When AlGaSb2 in P-4m2 is calculated with optB88-vdW, the mixing energy relative to GaSb and AlSb in the F-43m structure is 3.512 meV per atom.

We ran PET-OMat-S (machine-learned potential) on ordered Al0.75Ga0.25Sb in P-43m and found that its mixing energy relative to GaSb and AlSb in the F-43m structure is 1.722 meV per atom.